Q: What does r2SCAN give for VMoPd4 (space group Pmmm)?
A: The average net Bader charge per V atom is 1.14 e, the average net Bader charge per Mo atom is 0.87 e and the average net Bader charge per Pd atom is -0.50 e.